Computed values

compound  symmetry  functional  remark  energy of formation [eV/atom]
FePt6Ni  P4/mmm  DFT-PBEsol  -  -0.12
RbKNaP  P63mc  SOGGA  -  -0.20
MgPb₄Se₃Te₂  R3̄m, #166  mBEEF  doubtful: it includes the strain energy of another functional's geometry  -0.59
Rh2Ga2Sn  P-3m1  DFT-r2SCAN  -  -0.47
Zr8Au2GaPd  P422  PET-OMat-S (machine-learned potential)  -  -0.43
C₁₀H₆Al₂F₄N₄  C2/m, #12  DFT (LDA)  doubtful: it includes the strain energy of another functional's geometry  -0.63
AlCeNiSn₃  Cmcm, #63  DFT-HSE06  -  -0.42
Ba2ZnAsBi  Cmc21  MACE-MPA-0 (machine-learned potential)  -  -0.81
Lu2IrCrO8  Cmmm  MS-B86bl  doubtful: it includes the strain energy of another functional's geometry  -1.91
Cd4SnSe2Te3  Imm2  DFT-r2SCAN  -  -0.45
InIr₂Ti₂  P4/mbm, #127  SCAN  doubtful: it includes the strain energy of another functional's geometry  -0.82
Mn2Fe3In3  Pmmm  MACE-MPA-0 (machine-learned potential)  -  0.21